DFT results

Crystal, Space group, System, Theory, Result
Rb2Pm2NpS6, C2/m, Mössbauer hyperfine parameters of 237Np, r2SCAN+rVV10, isomer shift against NpAl2 (Np) -4 mm/s
ScIr2Zn, P4/mmm, -, r²SCAN, elastic constant (C11) 293 GPa; elastic constant (C12) 155 GPa; elastic constant (C13) 148 GPa; elastic constant (C33) 323 GPa; elastic constant (C44) 98.6 GPa; elastic constant (C66) 120 GPa